Simulation summary

Formula; Space group; Case; Theory; Remark; Specific surface energy [J/m^2]
Ti4Fe2As3; Amm2, No. 38; (131) surface; r2SCAN meta-GGA; -; 1.48
Pd2InAl; Fm-3m, No. 225; (111) surface; r2SCAN meta-GGA; -; 1.21
Cu2ZnGeTe2S2; P1, No. 1; (101) surface; r2SCAN meta-GGA; -; 0.43
chalcopyrite ZnSnP2; I-42d; (213) surface; r²SCAN+rVV10; may be polar; 1.12
Na2CdS2; P3m1; (10-12) surface; r²SCAN+rVV10; -; 0.46
cubic SrSnO3; -; (100) surface; r2SCAN meta-GGA; -; 1.26
Pd4Cu3; C2/m, No. 12; (401) surface; r2SCAN meta-GGA; perhaps lowered by a distortion; 1.54
CaMnSnO4; Pmc21, No. 26; (021) surface; r²SCAN+U; perhaps lowered by a distortion; 1.37
Cu3Au-type LiAu3; -; (110) surface; r2SCAN meta-GGA; -; 1.02
Sc3BO6; Cmc21, No. 36; (111) surface; r²SCAN+rVV10; -; 1.43
Li2SnSe3; Cc, No. 9; (111) surface; r2SCAN meta-GGA; -; 0.38
Ta2V3Ge; P63/mmc; (21-30) surface; r2SCAN meta-GGA; -; 2.59
dimorphite (As4S3); -; (120) surface; r²SCAN+rVV10; -; 0.17
NaPaO3; Pm-3m; (100) surface; r2SCAN meta-GGA; -; 0.76
Mg3OsO6; R-3, No. 148; (11-20) surface; r2SCAN meta-GGA; -; 1.14
AgCu2AsTe4; I-4, No. 82; (116) surface; r²SCAN+rVV10; -; 0.44
Zr4TlC2; Cmcm, No. 63; (011) surface; r2SCAN meta-GGA; -; 1.82
Mg2Ni5B4; C2/m; (001) surface, no spin; r2SCAN meta-GGA; -; 1.24
Ta3W4; I4/mmm, No. 139; (105) surface; r2SCAN meta-GGA; -; 3.43
GeSb3Te6; R3, No. 146; (2-1-13) surface; r²SCAN+rVV10; perhaps lowered by a distortion; 0.26
Ba2YBiO6; Fm-3m; (210) surface; r²SCAN+rVV10; -; 1.43
Li2SiS3; Cmc21; (100) surface; r²SCAN+rVV10; -; 0.38
CdSnGeSbP; P1; (10-1) surface; r2SCAN meta-GGA; -; 0.43
Sr4Fe4O11; Cmmm, No. 65; (110) surface; r2SCAN meta-GGA; may be polar; 1.23